DFT results

Task: estimate the DFT-r2SCAN result for ordered LiVSe₀.₅S₁.₅ [P3m1, no. 156].
Answer: electron mass (in the ab plane) 1.9 m_e

Task: estimate the r²SCAN+rVV10 result for Y₆RbC₂Br₁₂ [P1̄, no. 2].
Answer: electron mass (at 9° from a) 1.1 m_e and electron mass (at 18° from the normal to the ac plane) 6.1 m_e

Q: What does r²SCAN+U give for Mn₃SiS₂F₆ [C2, no. 5]?
A: The electron mass (at 3° from c) is 0.37 m_e, the electron mass (along b) is 0.88 m_e and the electron mass (at 3° from the normal to the bc plane) is 0.99 m_e.

Q: What does DFT-r2SCAN give for URb₅O₆ [C2/m, no. 12]?
A: The electron mass (at 2° from a) is 9.9 m_e.

Task: estimate the DFT-r2SCAN result for KNa(O2)2 [P2/c].
Answer: electron mass (along c) 9.0 m_e and electron mass (along b) 13 m_e

Q: What does r²SCAN+rVV10 give for Rb₈Br₃Cl₄ [C2/m, no. 12]?
A: The electron mass (at 5° from the normal to the ab plane) is 1.1 m_e and the electron mass (across that direction) is 0.69 m_e.

Q: What does DFT-r2SCAN give for BiRb₂F₆ [P2₁/c, no. 14]?
A: The electron mass (along b) is 8.9 m_e, the electron mass (at 22° from the normal to the bc plane) is 9.5 m_e and the electron mass (at 5° from [10−1]) is 23 m_e.

Task: estimate the r²SCAN+U result for NaSr3MoO6 [C2/c].
Answer: electron mass (along c) 1.3 m_e, electron mass (normal to the bc plane) 1.7 m_e and electron mass (along b) 22 m_e

Q: What does DFT-r2SCAN give for CaAg6F12 [P-1]?
A: The electron mass (at 9° from [1−11]) is 7.4 m_e, the electron mass (at 23° from [011]) is 11 m_e and the electron mass (at 17° from [110]) is 30 m_e.

Task: estimate the r²SCAN+U+rVV10 result for SnCrTl₂Br₆ [P1̄, no. 2].
Answer: electron mass (along b) 1.2 m_e and electron mass (at 5° from a) 15 m_e

Task: estimate the r²SCAN+rVV10 result for PaSe4Br6 [P-1].
Answer: electron mass (at 4° from [111]) 9.4 m_e

Q: What does DFT-r2SCAN give for KCu₂S₂O₁₀H₂ [C2/m, no. 12]?
A: The electron mass (along b) is 1.6 m_e.

Q: What does r²SCAN+U+rVV10 give for MnCo₂O₆ [C2/m, no. 12]?
A: The electron mass (along b) is 2.7 m_e, the electron mass (normal to the bc plane) is 3.1 m_e and the electron mass (along c) is 11 m_e.

Q: What does r²SCAN+U give for Cr₃Co₃Te₂O₁₆ [Cm, no. 8]?
A: The electron mass (along b) is 2.5 m_e, the electron mass (along a) is 3.5 m_e and the electron mass (along c) is 25 m_e.

Task: estimate the DFT-r2SCAN result for V₂OsRbO₈ [P1̄, no. 2].
Answer: electron mass (at 7° from b) 0.63 m_e and electron mass (at 7° from the normal to the bc plane) 5.4 m_e

Task: estimate the r²SCAN+U result for KPbFeOF6 [P21/m].
Answer: electron mass (along b) 9.6 m_e